When magnesium zinc cadmium telluride (Mg3ZnCd2Te6) in P31m, No. 157 is calculated with DFT (PBE), the directional harmonic mean hole mass ⟨1/mh*⟩⁻¹ is 0.285 m₀.
We ran revPBE on a two-dimensional (2D) nanosheet of Bi3SbSe3Te3 and found that its directional harmonic mean hole mass ⟨1/mh*⟩⁻¹ is 0.486 m₀.
When BaPbAlTaO6 in F-43m is calculated with revPBE (remark: doubtful), the directional harmonic mean hole mass ⟨1/mh*⟩⁻¹ is 1.801 m₀.
When S (sulfur) in P3121, No. 152 is calculated with rev-vdW-DF2, the directional harmonic mean hole mass ⟨1/mh*⟩⁻¹ is 0.788 m₀.
We ran DFT (PBE) on HfZn2GeO6 in R3, No. 146 and found that its directional harmonic mean hole mass ⟨1/mh*⟩⁻¹ is 3.613 m₀.
We ran r2SCAN+D3(BJ) on a two-dimensional (2D) nanosheet of tin zinc selenide (SnZnSe2) in R3m, No. 160 (2-layer) and found that its directional harmonic mean hole mass ⟨1/mh*⟩⁻¹ is 0.255 m₀.
When Sn2ZrHfBa4O12 in I4/mmm, No. 139 is calculated with DFT (PBE) (remark: doubtful), the directional harmonic mean hole mass ⟨1/mh*⟩⁻¹ is 1.325 m₀.
We ran RPBE on TiSnSrBaO6 in Pmm2, No. 25 (remark: doubtful) and found that its directional harmonic mean hole mass ⟨1/mh*⟩⁻¹ is 1.169 m₀.
We ran PBE+D3(BJ) on a two-dimensional (2D) nanosheet of 24H-cadmium iodide in P3m1, No. 156 (2-layer) and found that its directional harmonic mean hole mass ⟨1/mh*⟩⁻¹ is 0.631 m₀.
When CdLi2SiO4 in C2221, No. 20 is calculated with DFT-LDA (remark: doubtful), the directional harmonic mean hole mass ⟨1/mh*⟩⁻¹ is 2.653 m₀.
We ran PBEsol+D3 on BiSbSe2Te in R3m, No. 160 and found that its directional harmonic mean hole mass ⟨1/mh*⟩⁻¹ is 0.112 m₀.
When Al2CS in P3m1, No. 156 is calculated with r2SCAN+D3(BJ) (remark: doubtful), the directional harmonic mean hole mass ⟨1/mh*⟩⁻¹ is 0.548 m₀.
We ran DFT (PBEsol) on Y2LaScSi4O14 in C2 and found that its directional harmonic mean hole mass ⟨1/mh*⟩⁻¹ is 2.422 m₀.
When a sheet of Hf2ZrS6 in R-3 (2 layers) is calculated with PBE+D3(BJ), the directional harmonic mean hole mass ⟨1/mh*⟩⁻¹ is 0.262 m₀.
When cesium rubidium palladium chloride (CsRbPdCl6) in F-43m, No. 216 is calculated with DFT (PBEsol) (remark: doubtful), the directional harmonic mean hole mass ⟨1/mh*⟩⁻¹ is 1.713 m₀.
We ran rev-vdW-DF2 on a two-dimensional (2D) nanosheet of AgScP2S6 in P-31c, No. 163 (2-layer) (remark: doubtful) and found that its directional harmonic mean hole mass ⟨1/mh*⟩⁻¹ is 2.329 m₀.
We ran DFT (PBE) on a two-dimensional (2D) nanosheet of SnGeSSe in Pmc21, No. 26 (1-layer) and found that its directional harmonic mean hole mass ⟨1/mh*⟩⁻¹ is 0.348 m₀.
We ran DFT (PBEsol) on scandium aluminum nitride (Sc3Al2N5) in C2/m, No. 12 and found that its directional harmonic mean hole mass ⟨1/mh*⟩⁻¹ is 0.420 m₀.
When AlGa2PAs2 in P3m1, No. 156 is calculated with DFT-LDA, the directional harmonic mean hole mass ⟨1/mh*⟩⁻¹ is 0.148 m₀.
When Na4Se5S in Cm is calculated with r2SCAN meta-GGA (remark: doubtful), the directional harmonic mean hole mass ⟨1/mh*⟩⁻¹ is 1.241 m₀.
We ran DFT (PBEsol) on tantalum niobium oxide (TaNbO5) in Pmc21, No. 26 (remark: doubtful) and found that its directional harmonic mean hole mass ⟨1/mh*⟩⁻¹ is 5.046 m₀.
When In3AlO6 in Cm is calculated with r2SCAN meta-GGA, the directional harmonic mean hole mass ⟨1/mh*⟩⁻¹ is 1.488 m₀.
We ran r2SCAN+rVV10 on MoSSe in P63mc, No. 186 and found that its directional harmonic mean hole mass ⟨1/mh*⟩⁻¹ is 0.744 m₀.
When scandium lanthanum iron oxide (ScLa2FeO6) in R-3, No. 148 is calculated with r2SCAN+rVV10 (remark: not the ground state), the directional harmonic mean hole mass ⟨1/mh*⟩⁻¹ is 1.095 m₀ and the maximum local spin moment is 3.925 Bohr magnetons.
We ran r2SCAN+rVV10 on GeSnSiN4 in Cm (remark: doubtful) and found that its directional harmonic mean hole mass ⟨1/mh*⟩⁻¹ is 0.983 m₀.
When cesium rubidium gallium sulfide (CsRb3Ga4S8) in C2, No. 5 is calculated with DFT (PBE), the directional harmonic mean hole mass ⟨1/mh*⟩⁻¹ is 3.562 m₀ and the mixing energy relative to CsGaS2 and RbGaS2 in the C2/c structure is 2.333 meV/atom.
We ran r2SCAN meta-GGA on zinc indium gallium telluride (ZnInGaTe4) in I-4, No. 82 and found that its directional harmonic mean hole mass ⟨1/mh*⟩⁻¹ is 0.245 m₀ and its mixing energy relative to ZnIn2Te4 and ZnGa2Te4 in the I-4 structure is 3.618 meV/atom.
We ran DFT (PBEsol) on In2VPO8 in Amm2 (remark: doubtful) and found that its directional harmonic mean hole mass ⟨1/mh*⟩⁻¹ is 1.683 m₀.
We ran DFT-LDA on a two-dimensional (2D) nanosheet of GeTiO3 in R-3, No. 148 (1-layer) and found that its directional harmonic mean hole mass ⟨1/mh*⟩⁻¹ is 1.097 m₀.
When ferroelectric lithium tantalate is calculated with DFT (PBEsol) (remark: doubtful), the directional harmonic mean hole mass ⟨1/mh*⟩⁻¹ is 1.871 m₀.
When titanium zirconium oxide (TiZrO4) in P21/c, No. 14 is calculated with DFT (PBEsol), the directional harmonic mean hole mass ⟨1/mh*⟩⁻¹ is 2.704 m₀ and the maximum zone-centre phonon frequency ω_max of the modelled cell is 782.3 cm⁻¹.
We ran PBE+D3(BJ) on a two-dimensional (2D) nanosheet of SbBiSeTe2 in R3m, No. 160 (1-layer) and found that its directional harmonic mean hole mass ⟨1/mh*⟩⁻¹ is 0.285 m₀.